Relaxed structures from a DFT study of the ligand transfer F* + AlF(CH3)2 → CH3* + AlF2(CH3), which hands CH3 to a top Si atom (originally bonded to 3 O and 1 F) on α-cristobalite SiO2(101) with 4.9 F per nm²

They can include metastable forms and reference structures, such as a clean host or a free molecule. Learned potentials proposed many of the starting structures, and made any amorphous part.

A slab (AlC2F9H14O56Si32), relaxed in r2SCAN+rVV10 with the first 40 atoms held:
114
Lattice="12.8567 0 0 -2.0524 12.6918 0 0 0 25" pbc="T T F"
H 7.08 2.814 6
H 3.353 5.987 6
H -0.375 9.16 6
H 8.755 12.333 6
H 1.73 0.184 6.474
H 10.859 3.357 6.474
H 7.132 6.53 6.474
H 3.405 9.703 6.474
O 5.86 1.102 7.332
O 2.133 4.275 7.332
O 11.262 7.448 7.332
O 7.535 10.621 7.332
Si 6.589 2.542 7.355
Si 2.862 5.715 7.355
Si -0.866 8.888 7.355
Si 8.264 12.061 7.355
Si 2.254 0.295 7.843
O 9.267 0.518 7.774
Si 11.383 3.467 7.843
O 5.539 3.691 7.774
Si 7.656 6.64 7.843
O 1.812 6.864 7.774
Si 3.929 9.813 7.843
O 10.941 10.037 7.774
O 0 2.816 7.898
O 9.129 5.989 7.898
O 5.402 9.162 7.898
O 1.675 12.335 7.898
Si 5.232 0.017 8.345
O 2.383 1.84 8.29
Si 1.505 3.19 8.345
O 11.512 5.013 8.29
Si 10.634 6.363 8.345
O 7.785 8.186 8.29
Si 6.907 9.536 8.345
O 4.058 11.358 8.29
O 7.806 2.577 8.414
O 4.078 5.75 8.414
O 0.351 8.923 8.414
O 9.481 12.096 8.414
Si 9.102 1.719 8.845
Si 5.379 4.896 8.836
Si 1.648 8.063 8.841
Si 10.779 11.231 8.848
O 10.408 2.671 8.865
O 6.681 5.849 8.864
O 2.951 9.02 8.863
O -0.778 12.196 8.864
O 1.545 3.816 9.838
O 10.675 7.01 9.824
O 6.956 10.188 9.821
O 5.22 0.624 9.852
O 8.866 1.149 10.333
O 5.197 4.305 10.324
O 1.456 7.43 10.311
O 10.618 10.575 10.312
Si 0.989 3.601 11.337
O 9.405 5.324 11.335
Si 10.129 6.766 11.321
O 5.578 8.551 11.291
Si 6.381 9.951 11.307
Si 4.724 0.435 11.38
O 0.246 2.179 11.397
O 1.875 11.736 11.505
O -0.032 4.787 11.717
O 9.072 7.916 11.716
O 5.369 11.142 11.696
O 10.985 0.646 11.796
Si 9.524 1.312 11.803
O 3.755 1.662 11.803
Si 5.846 4.546 11.784
Si 2.084 7.644 11.785
Si -1.659 10.798 11.81
O 7.29 3.844 11.885
O 3.547 6.96 11.88
O -0.186 10.157 11.97
O 6.013 6.112 12.126
O 2.252 9.214 12.091
O -1.561 12.369 12.098
O 9.687 2.866 12.214
Si 12.478 0.998 12.295
Si 8.802 4.2 12.313
Si 5.049 7.393 12.269
O 5.975 0.494 12.398
O 2.21 3.674 12.403
O 11.345 6.83 12.38
O 7.58 9.949 12.384
Si 1.331 10.506 12.386
Si 3.562 2.908 12.785
O 4.836 3.871 12.839
Si -0.204 5.984 12.79
O 1.096 6.93 12.839
Si 8.897 9.113 12.788
O 10.191 10.064 12.832
Si 5.215 12.313 12.796
O 8.571 0.557 12.858
F 12.399 1.479 13.788
F 8.837 4.744 13.786
F 5.101 7.914 13.751
F 1.472 10.79 13.92
F 2.117 0.38 14.022
F -0.411 5.379 14.22
F 8.69 8.511 14.219
F 5.003 11.681 14.213
F 3.451 2.499 14.341
H 2.929 12.65 15.446
Al 2.644 1.021 15.494
H 0.753 2.71 15.888
C 4.271 0.255 16.22
C 1.315 2.007 16.507
H 2.019 12.049 16.813
H 4.781 0.959 16.884
H 0.577 1.337 16.959
H 1.766 2.573 17.326

A slab (AlC2F9H14O56Si32), relaxed in r2SCAN+rVV10 with the first 40 atoms held:
114
Lattice="12.8567 0 0 -2.0524 12.6918 0 0 0 25" pbc="T T F"
H 7.08 2.814 6
H 3.353 5.987 6
H -0.375 9.16 6
H 8.755 12.333 6
H 1.73 0.184 6.474
H 10.859 3.357 6.474
H 7.132 6.53 6.474
H 3.405 9.703 6.474
O 5.86 1.102 7.332
O 2.133 4.275 7.332
O 11.262 7.448 7.332
O 7.535 10.621 7.332
Si 6.589 2.542 7.355
Si 2.862 5.715 7.355
Si -0.866 8.888 7.355
Si 8.264 12.061 7.355
Si 2.254 0.295 7.843
O 9.267 0.518 7.774
Si 11.383 3.467 7.843
O 5.539 3.691 7.774
Si 7.656 6.64 7.843
O 1.812 6.864 7.774
Si 3.929 9.813 7.843
O 10.941 10.037 7.774
O 0 2.816 7.898
O 9.129 5.989 7.898
O 5.402 9.162 7.898
O 1.675 12.335 7.898
Si 5.232 0.017 8.345
O 2.383 1.84 8.29
Si 1.505 3.19 8.345
O 11.512 5.013 8.29
Si 10.634 6.363 8.345
O 7.785 8.186 8.29
Si 6.907 9.536 8.345
O 4.058 11.358 8.29
O 7.806 2.577 8.414
O 4.078 5.75 8.414
O 0.351 8.923 8.414
O 9.481 12.096 8.414
Si 9.103 1.717 8.849
Si 5.379 4.894 8.84
Si 1.649 8.065 8.845
Si 10.778 11.237 8.845
O 10.408 2.672 8.864
O 6.681 5.849 8.865
O 2.952 9.02 8.865
O -0.775 12.192 8.866
O 5.256 0.654 9.828
O 1.545 3.799 9.847
O 10.665 6.988 9.835
O 6.935 10.169 9.833
O 8.898 1.127 10.335
O 5.181 4.301 10.323
O 1.448 7.467 10.329
O 10.571 10.641 10.329
Si 4.693 0.344 11.305
O 0.19 2.097 11.293
Si 0.956 3.518 11.323
O 9.367 5.272 11.315
Si 10.107 6.707 11.323
O 5.62 8.471 11.305
Si 6.376 9.901 11.324
O 1.863 11.62 11.264
O 3.658 1.515 11.732
O -0.063 4.696 11.732
O 9.064 7.866 11.733
O 5.347 11.06 11.749
Si 9.486 1.276 11.836
Si 5.792 4.475 11.809
Si 2.054 7.624 11.82
Si -1.686 10.791 11.823
O 10.952 0.601 11.916
O 7.249 3.798 11.895
O 3.525 6.965 11.896
O -0.219 10.123 11.9
O 9.649 2.83 12.245
O 5.94 6.028 12.219
O 2.192 9.181 12.229
O -1.541 12.347 12.234
Si 12.464 0.983 12.303
Si 8.758 4.165 12.319
Si 5.034 7.353 12.302
Si 1.292 10.512 12.285
O 5.879 0.348 12.377
O 2.141 3.506 12.43
O 11.321 6.746 12.385
O 7.589 9.913 12.386
O 8.495 0.518 12.845
Si 3.512 2.742 12.753
O 4.755 3.74 12.797
Si -0.228 5.902 12.795
O 1.071 6.848 12.83
Si 8.894 9.067 12.798
O 10.189 10.02 12.835
Si 5.152 12.255 12.829
F 1.351 11.113 13.738
F 12.534 1.569 13.761
F 8.808 4.752 13.774
F 5.078 7.916 13.769
F 3.417 2.149 14.244
F -0.427 5.309 14.231
F 8.692 8.476 14.234
F 4.956 11.633 14.251
F 6.196 1.893 14.648
H 5.036 4.643 15.683
Al 4.969 2.078 15.784
H 2.225 12.314 15.954
C 4.714 3.897 16.414
C 4.392 0.449 16.66
H 3.666 4.101 16.657
H 3.441 0.572 17.186
H 5.283 4.089 17.329
H 5.124 0.123 17.405

A slab (CF7H11O56Si32), relaxed in r2SCAN+rVV10 with the first 40 atoms held:
107
Lattice="12.8567 0 0 -2.0524 12.6918 0 0 0 25" pbc="T T F"
H 7.08 2.814 6
H 3.353 5.987 6
H -0.375 9.16 6
H 8.755 12.333 6
H 1.73 0.184 6.474
H 10.859 3.357 6.474
H 7.132 6.53 6.474
H 3.405 9.703 6.474
O 5.86 1.102 7.332
O 2.133 4.275 7.332
O 11.262 7.448 7.332
O 7.535 10.621 7.332
Si 6.589 2.542 7.355
Si 2.862 5.715 7.355
Si -0.866 8.888 7.355
Si 8.264 12.061 7.355
Si 2.254 0.295 7.843
O 9.267 0.518 7.774
Si 11.383 3.467 7.843
O 5.539 3.691 7.774
Si 7.656 6.64 7.843
O 1.812 6.864 7.774
Si 3.929 9.813 7.843
O 10.941 10.037 7.774
O 0 2.816 7.898
O 9.129 5.989 7.898
O 5.402 9.162 7.898
O 1.675 12.335 7.898
Si 5.232 0.017 8.345
O 2.383 1.84 8.29
Si 1.505 3.19 8.345
O 11.512 5.013 8.29
Si 10.634 6.363 8.345
O 7.785 8.186 8.29
Si 6.907 9.536 8.345
O 4.058 11.358 8.29
O 7.806 2.577 8.414
O 4.078 5.75 8.414
O 0.351 8.923 8.414
O 9.481 12.096 8.414
Si 9.104 1.72 8.844
Si 5.375 4.89 8.847
Si 1.649 8.064 8.845
Si 10.779 11.238 8.844
O 10.407 2.674 8.866
O 6.68 5.846 8.864
O 2.953 9.02 8.865
O -0.774 12.192 8.866
O 5.266 0.649 9.831
O 1.538 3.818 9.832
O 10.663 6.989 9.836
O 6.936 10.163 9.835
O 8.905 1.125 10.33
O 5.168 4.296 10.329
O 1.447 7.476 10.333
O 10.576 10.645 10.33
Si 4.685 0.39 11.314
O 0.214 2.13 11.318
Si 0.987 3.554 11.326
O 9.34 5.293 11.317
Si 10.098 6.72 11.322
O 5.625 8.457 11.313
Si 6.371 9.89 11.32
O 1.886 11.644 11.298
O 3.652 1.551 11.72
O -0.057 4.724 11.715
O 9.065 7.891 11.724
O 5.328 11.053 11.725
Si 9.498 1.288 11.824
Si 5.758 4.443 11.828
Si 2.047 7.639 11.825
Si -1.681 10.808 11.822
O 10.969 0.628 11.914
O 7.235 3.788 11.896
O 3.514 6.974 11.911
O -0.213 10.144 11.91
O 9.641 2.842 12.236
O 5.915 6.003 12.231
O 2.195 9.197 12.231
O -1.532 12.365 12.229
Si 12.482 1.007 12.306
Si 8.74 4.173 12.306
Si 5.029 7.339 12.309
Si 1.3 10.529 12.298
O 5.893 0.402 12.389
O 2.182 3.582 12.399
O 11.304 6.749 12.395
O 7.577 9.926 12.392
O 8.504 0.518 12.829
O 4.78 3.681 12.844
Si -0.233 5.915 12.789
O 1.052 6.882 12.838
Si 8.892 9.089 12.793
O 10.183 10.047 12.835
Si 5.156 12.257 12.786
Si 3.476 2.707 12.867
F 12.544 1.559 13.78
F 8.784 4.738 13.774
F 5.086 7.909 13.774
F 1.351 11.109 13.762
F -0.424 5.311 14.223
F 8.696 8.492 14.228
F 4.955 11.669 14.226
C 3.242 1.994 14.532
H 2.35 1.364 14.565
H 4.099 1.38 14.816
H 3.125 2.781 15.278
